According to PBEsol on r2SCAN geometries, Li substituted at the Ru position in non-crystalline Ru80P20 (mean value over the sites sampled) (remark: not checked against measurements; a learned potential made the glass; only 2 sites gave a value; sites were chosen for an easy hop of the host's atom) has an impurity–vacancy binding energy with a neighboring V_Ru (positive values mean attraction) of 0.13 eV and a migration energy for exchange with a neighbouring Ru vacancy of 0.37 eV.
According to DFT-r2SCAN, Pd substituted at the Ru position in non-crystalline Ru72B28 (mean value over the sites sampled) (remark: not checked against measurements; a learned potential made the glass; some hops differ from the host atom's; sites were chosen for an easy hop of the host's atom) has an impurity–vacancy binding energy with a neighboring V_Ru (positive values mean attraction) of 0.37 eV.
According to DFT-r2SCAN, Be on Ru's site in amorphous Ru50Zr50 (mean over sites) (remark: not checked against measurements; a learned potential made the glass; sites were chosen for an easy hop of the host's atom) has an impurity–vacancy binding energy with a neighboring V_Ru (positive values mean attraction) of -0.19 eV and a migration energy for exchange with a neighbouring Ru vacancy of 1.40 eV.
According to RPBE on r2SCAN geometries, Au on Ru's site in amorphous Ru72B28 (mean over sites) (remark: not checked against measurements; a learned potential made the glass; some hops differ from the host atom's; sites were chosen for an easy hop of the host's atom) has an impurity–vacancy binding energy with a neighboring V_Ru (positive values mean attraction) of 0.40 eV.
At the PBEsol on r2SCAN geometries level, Mg substituted at the Ru position in non-crystalline Ru80P20 (mean value over the sites sampled) (remark: not checked against measurements; a learned potential made the glass; sites were chosen for an easy hop of the host's atom) shows an impurity–vacancy binding energy with a neighboring V_Ru (positive values mean attraction) of 0.43 eV.
At the PBEsol on r2SCAN geometries level, Nb on Ru's site in amorphous Ru46W28N26 (mean over sites) (remark: not checked against measurements; a learned potential made the glass; only 1 site gave a value; sites were chosen for an easy hop of the host's atom) shows an impurity–vacancy binding energy with a neighboring V_Ru (positive values mean attraction) of 0.35 eV and a vacancy-mechanism activation energy referenced to Ru self-diffusion, ΔE_m − E_b with E_b positive for attraction of -1.24 eV.
According to PBEsol on r2SCAN geometries, Si on Ru's site in amorphous Ru72B28 (mean over sites) (remark: not checked against measurements; a learned potential made the glass; some hops differ from the host atom's; sites were chosen for an easy hop of the host's atom) has an impurity–vacancy binding energy with a neighboring V_Ru (positive values mean attraction) of 0.16 eV.